Calculated properties

crystal	system	functional	remark	thermodynamic transition level ε(-1/-3) relative to the valence band maximum of amorphous Si3N4 [eV]	thermodynamic transition level ε(-3/-4) relative to the valence band maximum of amorphous Si3N4 [eV]
N vacancy near the interface, SiO2 on Si3N4	distance to interface 1 = 3.1 Å, in a-Si3N4, Si coordination number 3	r2SCAN	one site in one model; the glass itself may hold the carrier; not converged with the cell's size; the same calculation in HSE06 missed its lab check	2.73	3.42